[LAK on r2SCAN geometries] low-density amorphous InGaZnO₄ (5.53 g/cm³), O atom (bonded to 1 Ga and 3 Zn; 3.04 Å from the defect) at interstitial H (charge +1; as a hydroxyl; nearest metals Zn at 2.4 Å, Zn at 2.5 Å, Zn at 2.7 Å, In at 3.1 Å and Ga at 3.4 Å) (remark: such values missed their lab check; a learned potential made the glass; includes a lasting rearrangement of the glass): ¹⁷O NMR quadrupolar coupling parameter C_Q = 1.61 MHz